Experiment gives Ru (hexagonal close packed, P63/mmc) a work function of 4.71 eV. DFT (PBEsol) predicts that the (20-21) surface of Ru (space group P63/mmc) (unreconstructed, terrace ending in a close pair of planes, vicinal to (10-10), lowest-energy edge termination in PBEsol, whose least coordinated atom is Ru with 8 neighbours) (remark: not checked against measurements) has a work function φ of 4.96 eV.
hybrid DFT (HSE06) gives substitutional Al adjacent to substitutional Sn in c-elemental silicon (most favourable atomic arrangement for each defect charge) an Ω_rel at q = 0 of 16.7 Å³, a dE_f/dε for biaxial strain in the (001) plane, tension positive, q = 0 of -128 meV/%, a lowest slope of formation energy vs. tensile strain among defect orientations, uniaxial stress along [110], charge 0 of -89 meV/% and a strain derivative of the defect formation energy for uniaxial stress along [110] (tensile strain positive), charge state 0, maximum over defect orientations of -31 meV/%.
ωB97M-V/SMD//B3LYP-D4 with no outer waters predicts that the aqueous conversion of [Ru(C6H12NO4)(H2O)2]²⁺ (octahedral, doublet, ligand bound by 2 alcohol OH, 1 amine N and 1 carboxyl O, protonated at coordinated alcohol O ×2) to [Ru(C6H12NO4)(H2O)3]²⁺ (octahedral, doublet, ligand bound by 1 alcohol OH, 1 amine N and 1 carboxyl O, protonated at alcohol O and coordinated alcohol O) (balanced by liquid water; ligand, in any protonation state: bicinate) (remark: not checked against measurements) has a change in standard Gibbs free energy at 25 °C of 0.1 kJ/mol.
ωB97M-V/SMD//B3LYP-D4 gives the aqueous oxidation of the Si-B bond of SiH2(OH)-BH3⁻ (a cluster model of boron-doped silicon) by HO2⁻ (concerted oxidation with 3 additional explicit waters, etchant concentration 1 mol L⁻¹) (remark: this method missed its lab check; continuum solvation is poor at so high a charge) a ΔE_elec of the reactant complex vs. separated reactants of -41.4 kJ/mol, an electronic energy of the transition state relative to the separated reactants (Si-O forms, B-O forms, Si-B breaks, O-O breaks and H transfer) of 32.0 kJ/mol and an electronic energy of the exit-channel complex relative to the separated-reactant asymptote of -536.8 kJ/mol.